cubic SnIrZr₆ (Pm-3) by r2SCAN meta-GGA => mean Bader basin volume (Zr) 17.9 Å³, mean Bader basin volume (Ir) 31.0 Å³, mean Bader basin volume (Sn) 29.2 Å³
hexagonal Sc₄NiC₂Bi (P-6m2) by r2SCAN meta-GGA => mean Bader basin volume (Sc) 10.7 Å³, mean Bader basin volume (Ni) 22.8 Å³, mean Bader basin volume (C) 18.3 Å³, mean Bader basin volume (Bi) 33.6 Å³
orthorhombic Al₄AuPdBa₂ (Amm2) by r2SCAN meta-GGA => mean Bader basin volume (Ba) 29.5 Å³, mean Bader basin volume (Pd) 34.0 Å³, mean Bader basin volume (Au) 37.1 Å³, mean Bader basin volume (Al) 17.6 Å³
orthorhombic Ru₆Ta₅Sc (Cmmm) by r2SCAN meta-GGA => mean Bader basin volume (Sc) 9.3 Å³, mean Bader basin volume (Ta) 13.7 Å³, mean Bader basin volume (Ru) 18.6 Å³
orthorhombic Pd₄La₃Sb₄ (Immm) by r2SCAN meta-GGA => mean Bader basin volume (La) 23.5 Å³, mean Bader basin volume (Pd) 22.7 Å³, mean Bader basin volume (Sb) 27.5 Å³
tetragonal IrRhO₄ (I4₁md) by r2SCAN meta-GGA => mean Bader basin volume (Rh) 11.0 Å³, mean Bader basin volume (Ir) 11.7 Å³, mean Bader basin volume (O) 10.1 Å³
rhombohedral Ga₈Pt₆Ge (R-3) by r2SCAN meta-GGA => mean Bader basin volume (Pt) 21.3 Å³, mean Bader basin volume (Ga) 13.2 Å³, mean Bader basin volume (Ge) 14.1 Å³
tetragonal GaPt₂ScLa (I-4m2) by r2SCAN meta-GGA => mean Bader basin volume (La) 21.8 Å³, mean Bader basin volume (Sc) 11.0 Å³, mean Bader basin volume (Pt) 27.4 Å³, mean Bader basin volume (Ga) 17.6 Å³
tetragonal IrNiYGe₂ (P4/nmm) by r2SCAN meta-GGA => mean Bader basin volume (Y) 14.9 Å³, mean Bader basin volume (Ni) 14.8 Å³, mean Bader basin volume (Ir) 20.4 Å³, mean Bader basin volume (Ge) 16.2 Å³
monoclinic ZnCu₁₁ (P2/m) by r2SCAN meta-GGA => mean Bader basin volume (Cu) 11.6 Å³, mean Bader basin volume (Zn) 11.5 Å³
tetragonal InNi₇As₂ (I4/mmm) by r2SCAN meta-GGA => mean Bader basin volume (Ni) 12.1 Å³, mean Bader basin volume (In) 14.5 Å³, mean Bader basin volume (As) 15.1 Å³
monoclinic Mn₃O₂F₄ (C2) by r²SCAN+U => mean Bader basin volume (Mn) 8.7 Å³, mean Bader basin volume (O) 13.7 Å³, mean Bader basin volume (F) 13.1 Å³
monoclinic vanadyl difluoride (P2) by r²SCAN+U => mean Bader basin volume (V) 7.2 Å³, mean Bader basin volume (O) 15.2 Å³, mean Bader basin volume (F) 13.8 Å³
BaHgCr2O8 (R-3) by r2SCAN meta-GGA => mean Bader basin volume (Ba) 23.6 Å³, mean Bader basin volume (Hg) 17.4 Å³, mean Bader basin volume (Cr) 7.1 Å³, mean Bader basin volume (O) 14.8 Å³
monoclinic Mo₄O₁₁ (Cc) by r²SCAN+U => mean Bader basin volume (Mo) 9.9 Å³, mean Bader basin volume (O) 15.9 Å³
tetragonal CuFr₂O₂ (I4/mmm) by r²SCAN+rVV10 => mean Bader basin volume (Fr) 38.5 Å³, mean Bader basin volume (Cu) 21.6 Å³, mean Bader basin volume (O) 17.2 Å³
Ba2Ir2Ga5 (P4/mmm) by r2SCAN meta-GGA => mean Bader basin volume (Ba) 30.0 Å³, mean Bader basin volume (Ir) 30.8 Å³, mean Bader basin volume (Ga) 22.5 Å³
orthorhombic ZnCa₂AsP (Cmc2₁) by r2SCAN meta-GGA => mean Bader basin volume (Ca) 14.2 Å³, mean Bader basin volume (Zn) 15.6 Å³, mean Bader basin volume (As) 37.5 Å³, mean Bader basin volume (P) 32.1 Å³
rhombohedral BiY₅Sb₄ (R-3m) by r²SCAN+rVV10 => mean Bader basin volume (Y) 16.9 Å³, mean Bader basin volume (Bi) 43.9 Å³, mean Bader basin volume (Sb) 42.5 Å³
monoclinic GaAgNaCl₅ (C2/c) by r²SCAN+rVV10 => mean Bader basin volume (Na) 9.3 Å³, mean Bader basin volume (Ag) 23.7 Å³, mean Bader basin volume (Ga) 11.0 Å³, mean Bader basin volume (Cl) 32.6 Å³
monoclinic C₁₂H₁₀CdCl₂N₂O₆ (P2₁/c) by r²SCAN+rVV10 => mean Bader basin volume (N) 14.8 Å³, mean Bader basin volume (H) 4.1 Å³, mean Bader basin volume (Cd) 15.0 Å³, mean Bader basin volume (C) 9.1 Å³, mean Bader basin volume (O) 17.1 Å³, mean Bader basin volume (Cl) 29.3 Å³
monoclinic ordered GeSe₀.₅S₀.₅ (P2₁/m) by r²SCAN+rVV10 => mean Bader basin volume (Ge) 19.1 Å³, mean Bader basin volume (Se) 26.9 Å³, mean Bader basin volume (S) 24.4 Å³
tetragonal AgRbC₂ (P4/mmm) by r2SCAN meta-GGA => mean Bader basin volume (Rb) 30.2 Å³, mean Bader basin volume (Ag) 37.3 Å³, mean Bader basin volume (C) 18.3 Å³
hexagonal AlAu₂Sc (P6₃/mmc) by r2SCAN meta-GGA => mean Bader basin volume (Sc) 11.1 Å³, mean Bader basin volume (Au) 26.5 Å³, mean Bader basin volume (Al) 9.0 Å³
Ba2Pd6ZnIn (R-3) by r2SCAN meta-GGA => mean Bader basin volume (Ba) 27.4 Å³, mean Bader basin volume (Pd) 21.7 Å³, mean Bader basin volume (Zn) 14.6 Å³, mean Bader basin volume (In) 22.1 Å³
rhombohedral Au₂PtNiBa₆ (R3) by r2SCAN meta-GGA => mean Bader basin volume (Ba) 37.7 Å³, mean Bader basin volume (Ni) 40.8 Å³, mean Bader basin volume (Pt) 45.2 Å³, mean Bader basin volume (Au) 49.0 Å³
triclinic SbClF₈ (P-1) by r²SCAN+rVV10 => mean Bader basin volume (Sb) 8.2 Å³, mean Bader basin volume (Cl) 14.2 Å³, mean Bader basin volume (F) 14.7 Å³
rhombohedral InAg₈Ca₃ (R3m) by r2SCAN meta-GGA => mean Bader basin volume (Ca) 14.9 Å³, mean Bader basin volume (Ag) 22.9 Å³, mean Bader basin volume (In) 27.0 Å³
SmRhIn2 (Cmcm) by r2SCAN meta-GGA => mean Bader basin volume (Sm) 19.9 Å³, mean Bader basin volume (Rh) 22.9 Å³, mean Bader basin volume (In) 22.8 Å³
RbMnGaF6 (P312) by r²SCAN+U => mean Bader basin volume (Rb) 27.2 Å³, mean Bader basin volume (Mn) 10.5 Å³, mean Bader basin volume (Ga) 6.5 Å³, mean Bader basin volume (F) 16.2 Å³
orthorhombic ScBeTlS₃ (Cmcm) by r2SCAN meta-GGA => mean Bader basin volume (Tl) 29.6 Å³, mean Bader basin volume (Be) 2.1 Å³, mean Bader basin volume (Sc) 9.9 Å³, mean Bader basin volume (S) 29.4 Å³
Sr5InSi2 (I4/mcm) by r2SCAN meta-GGA => mean Bader basin volume (Sr) 24.3 Å³, mean Bader basin volume (In) 73.5 Å³, mean Bader basin volume (Si) 42.0 Å³